According to DD-r²SCAN, a defect pair of substitutional sulfur and nickel in an interstitial position in diamond cubic Si [Fd$\bar{3}$m, #227] (spin-polarized, total moment 1 μB at charge state +1 and 0 μB at charge state 0, not the lowest-energy structure but a metastable one at charge state +1) (remark: it has rearranged away from the named sites) has a total mass-weighted distortion ΔQ (+1/0) of 2.72 amu^½ Å and a largest single-atom relaxation between charge states +1 and 0 of 0.24 Å.
At the HSE06 on r²SCAN geometries level, an O atom (bonded to 4 In; 3.60 Å from the defect) at an O vacancy (charge 0; the missing O was bonded to 3 In and 1 Ga; nearest metals In at 1.7 Å, In at 2.0 Å, Ga at 2.2 Å, In at 2.7 Å and Ga at 3.3 Å) in amorphous In-Ga oxide (In:Ga = 2:1) (remark: such values missed their lab check; a learned potential made the glass; includes a lasting rearrangement of the glass) shows a NQCC C_Q for ¹⁷O of 2.36 MHz.
At the LC-ωPBE-D3(BJ)/SMD//B3LYP-D4 level, Si-N bond breaking by HF(aq) plus H$_{3}$O⁺(aq) in SiCN modeled as a Si(CH$_{3}$)$_{3}$-NHSiH$_{3}$ cluster (direct mechanism with no adduct intermediate, 3 additional explicit waters, preformed etchant complex at 1 mol/L) (remark: this method missed its lab check; ωB97M-V's Si-N barriers are far below those from measured etch rates) shows a free energy of activation ΔG$_{act}$ (25 °C, max. rise from reactants or any prior minimum) of 30.9 kJ/mol and a log10 of the reaction rate per bond in 1/s from the Eyring equation at 25 °C with the preassociated etchant complex at 1 M of 7.4.
According to HSE06 on r²SCAN geometries, an O atom (bonded to 3 In and 2 Zn; to 2 In and 2 Zn without the defect; 2.60 Å from the defect) at an O vacancy holding two H (charge 0; as two H on metals; the missing O was bonded to 4 In; nearest metals In at 2.1 Å, In at 2.2 Å, In at 2.2 Å, In at 2.3 Å and Zn at 3.5 Å) in amorphous In-Zn oxide (In:Zn = 1:1) (remark: such values missed their lab check; a learned potential made the glass) has a NQCC C_Q for ¹⁷O of -3.04 MHz.
According to r²SCAN ΔSCF on r²SCAN+rVV10 geometries, an O atom (bonded to N) of intact adsorbed N2O on bare amorphous InGaZnO4 (coverage 0.86 per nm²) (remark: its lab check passed, but had no case like this; one small patch, and a learned potential made the glass; less sure, as electrons probably drifted into a level that the hole pulls down) has an O 1s binding energy (referenced to the vacuum level of the adsorbate-free surface, calibrated to one measured line) of 541.56 eV, a ΔE$_{B}$(O 1s) relative to the substrate line of 5.52 eV and a ΔBE_final(O 1s) vs. substrate peak of 1.47 eV.
At the ωB97X-D3(BJ) level, gaseous SnF4(PMe3)⁺ (doublet, cation of: tetrafluoro(trimethylphosphine)tin) shows a maximum Hirshfeld N$_{α}$ − N$_{β}$ on one F atom of 0.02 and a Hirshfeld spin population of coordinated trimethylphosphine of 0.89.
According to r²SCAN+rVV10, GaMe3 adsorbed on hydroxylated monoclinic HfO2(-111), with 2.3 terminal OH, 2.3 bridging OH and 2.3 H2O per nm² (molecularly adsorbed at 0.76 per nm²) (remark: a bond of the surface opens) has a Q$_{Bader}$(adsorbate), net of -0.04 e and a ΔE$_{vac}$ on adsorption of 0.20 eV.
At the rev-vdW-DF2 level, HF on F-precovered Mo(321) (10.8 F/nm²) (1.11 nm² of surface per periodic cell) (remark: this method missed its lab check on clean surfaces) shows an energy of adsorption (negative = exothermic) of -0.24 eV.
At the optB88-vdW//r²SCAN+rVV10 level, HfI4 adsorbed on amorphous WO$_{3}$ slab with a surface OH density of 4.1 per nm², modeling the native oxide on tungsten (cell footprint 1.46 nm²) (remark: not checked against measurements; one patch of a glass that a learned potential made) shows an energy of molecular adsorption, with negative values meaning bound of -1.35 eV.
At the rev-vdW-DF2 level, B2* on Ru(10$\bar{1}$5) (remark: this method missed its lab check; some starts fell apart, so it may be short-lived) shows a formation energy w.r.t. BH$_{3}$(g) + H$_{2}$(g) of -2.93 eV.
At the LAK on r²SCAN geometries level, an In atom (bonded to 6 O at 2.08 to 2.30 Å) in amorphous 10:1:1 indium-gallium-zinc oxide (quenched structure 4, no defects) (remark: such values missed their lab check, which had only other elements; a learned potential made the glass; the sign means little, as η is near 1) shows a ¹¹⁵In nuclear quadrupole coupling constant (C_Q) of 133 MHz.
According to ωB97X-D3(BJ), gaseous Ru(dmpd)⁺ (singlet, cation of: (2,4-dimethylpentadienyl)ruthenium) has a smallest ruthenium–carbon internuclear separation (central atom to ligand) of 2.066 Å and a maximum Ru–C distance (central atom to ligand) of 2.110 Å.
At the vdW-DF2 level, COS adsorbed on the clean Rh(111) surface (molecularly adsorbed at 1.01 per nm²) (remark: the same calculation in r2SCAN+rVV10 missed its lab check; at best metastable, as a reacted form is lower in r2SCAN+rVV10) shows an adsorption energy, defined as E(adsorbate/surface) − E(surface) − E(free adsorbate) of -0.37 eV.
According to DD-r²SCAN, a defect pair of a germanium atom occupying a silicon lattice site and a nitrogen vacancy defect in β-N$_{4}$Si$_{3}$ (at the N site with 3 Si neighbors (average distance 1.73 Å), spin moment 1 μB in the 0 charge state and 0 μB in the -1 charge state, with the -1 charge state in a metastable structure) (remark: such values missed their lab check) has a free-to-bound emission linewidth at 0 K (electron capture in charge state 0) of 0.57 eV and an emission FWHM at 0 K for hole capture in charge state -1 of 0.56 eV.
According to HSE06 on r²SCAN geometries, a Zn atom (bonded to 5 O at 1.94 to 2.22 Å) in amorphous InZnO_x (In/Zn = 1/3) (quenched structure 2, no defects) (remark: such values missed their lab check; a learned potential made the glass) has a C_Q(⁶⁷Zn) of -11.0 MHz.
At the rev-vdW-DF2//r²SCAN+rVV10 level, the etch step *TiCl + *Cl → TiCl2(g) (the Ti is an adatom, and takes Cl from the terrace) on Cl-covered Ti(0001) (0.8 Cl atoms per nm² on the terrace) (simulation cell with a 1.19 nm² cross-section parallel to the surface) (remark: not checked against measurements; its electronic state is in doubt; r2SCAN+rVV10's magnetism here may be an artefact; the open-shell product is less sure) shows an energy of reaction with the products at infinite separation of 4.91 eV, an energy to desorb the gaseous product of 4.76 eV and a ΔE$_{des}$ of the volatile product from its most stable adsorbed configuration located of 4.95 eV.